Relaxed structures from a DFT study of the recoil ejection of ZrCl3 from the surface of initially bare monoclinic ZrO2(-111), then modified (O replaced by 2 Cl: 5.3 per nm²)

They can include metastable forms, forms that only their symmetry keeps from distorting, and reference structures, such as a clean host or a free molecule. Many lattices were held, and may come from another functional. Learned potentials proposed many of the starting structures, and made any amorphous part.

A slab (14 Cl, 65 O and 36 Zr atoms), relaxed in r2SCAN with the first 36 atoms held:
115
Lattice="11.9703 0 0 -4.9808 11.1149 0 0 0 27.4" pbc="T T F"
O 8.003 3.232 2
O 2.352 6.937 2
O -3.298 10.642 2
O 10.682 0.442 2.446
O 5.031 4.147 2.446
O -0.619 7.852 2.446
O 4.436 0.532 2.537
O -1.214 4.237 2.537
O 5.106 7.942 2.537
O 8.232 0.659 2.927
Zr 9.528 2.347 2.899
O 2.582 4.364 2.927
Zr 3.877 6.052 2.899
O -3.069 8.069 2.927
Zr -1.773 9.757 2.899
O 1.8 2.027 3.142
O 8.12 5.732 3.142
O 2.47 9.437 3.142
Zr 3.832 2.599 3.155
Zr -1.819 6.304 3.155
Zr 4.501 10.009 3.155
Zr 6.307 0.128 3.431
Zr 0.589 0.353 3.428
Zr 0.657 3.833 3.431
Zr 6.909 4.058 3.428
Zr 6.976 7.538 3.431
Zr 1.258 7.763 3.428
O 5.876 2.143 3.948
O 0.226 5.848 3.948
O 6.546 9.553 3.948
O -0.562 2.257 4.149
O 5.758 5.962 4.149
O 0.108 9.667 4.149
O 8.593 3.098 4.498
O 2.943 6.803 4.498
O -2.708 10.508 4.498
O 4.445 10.377 5.12
O 3.739 2.931 5.162
O -1.857 6.699 5.158
O 6.67 0.216 5.517
O 1.056 3.905 5.539
O 7.368 7.61 5.511
O 0.256 0.322 5.719
O 6.568 4.03 5.75
O 0.917 7.721 5.771
Zr 6.237 9.467 6.046
Zr 5.511 2.086 6.073
O -1.401 4.182 6.134
Zr -0.102 5.78 6.089
Zr -0.28 2.298 6.234
O 4.933 7.878 6.247
O 4.243 0.458 6.301
Zr 6.038 6.018 6.311
Zr 0.402 9.732 6.349
Zr 8.613 3.625 6.502
Zr 2.955 7.28 6.482
Zr -2.7 10.963 6.54
O 9.757 1.769 6.601
O 4.079 5.436 6.557
Zr 8.462 0.176 6.722
O -1.525 9.129 6.65
Zr 2.826 3.839 6.841
Zr -2.842 7.553 6.792
O 8.12 5.636 7.056
O 2.482 9.325 7.059
O 1.703 1.867 7.182
O 7.283 1.977 7.277
O -3.975 9.377 7.265
O 1.676 5.675 7.353
O 5.238 10.409 7.565
O 4.562 2.973 7.683
O -1.106 6.575 7.731
O 6.117 6.388 8.399
O 0.504 10.193 8.452
O 8.697 3.713 8.608
O 3.312 7.417 8.604
Cl -0.484 3.11 8.736
O -2.382 10.971 8.745
O 8.228 0.132 8.834
O -3.161 7.424 8.949
O 2.415 3.744 8.983
Zr 7.753 5.452 9.217
Zr 2.221 9.185 9.211
O 0.913 7.571 9.344
Zr 1.567 1.717 9.363
Zr 7.617 2.108 9.39
O 0.218 0.183 9.514
Zr 2.216 5.788 9.502
O 6.363 8.849 9.506
Zr 5.268 10.645 9.55
Zr -3.624 9.42 9.604
Zr -1.049 7.148 9.695
O 5.792 1.47 9.828
Zr 4.556 3.326 9.79
O 6.559 3.886 9.834
O 4.172 5.343 9.766
Zr 4.986 7.349 9.939
Zr -0.586 11.012 10.04
O 3.378 1.679 10.177
O -1.497 9.014 10.164
O 4.037 9.222 10.243
Cl 9.409 1.526 11.113
Cl 0.387 5.384 11.105
Cl 9.468 5.5 11.081
Cl 1.365 9.995 11.416
Cl 6.576 6.42 11.533
Cl 3.059 6.999 11.69
Cl 0.945 2.201 11.774
Cl -3.991 9.55 11.96
Cl 4.37 3.553 12.326
Cl 3.776 0.125 12.588
Zr 2.693 2.144 13.881
Cl 1.727 4.213 14.459
Cl 1.156 0.697 14.898
Cl 4.404 2.043 15.475
